rhombohedral potassium copper hydride KCuH2 [R-3m, no. 166] by DFT-r2SCAN → mass per unit volume 2.13 g/cm3, energy above the lowest-energy combination of other phases 173 meV per atom, E_coh 2.38 eV atom⁻¹
tetragonal potassium ruthenium arsenide KRu2As2 [I4/mmm, no. 139] by DFT-r2SCAN → mass per unit volume 6.02 g/cm3, energy above the lowest-energy combination of other phases -68 meV per atom, E_coh 4.32 eV atom⁻¹, density of states at the Fermi level 0.49 per eV per atom